Formula; Space group; Method; Result
Ti3Ru4Al; I4/mmm; r²SCAN; cell volume per atom 14.1 Å3/atom
AgF8Tl2; C2/m; r²SCAN; maximum local spin magnetic moment μ_spin within a sphere 0.55 μB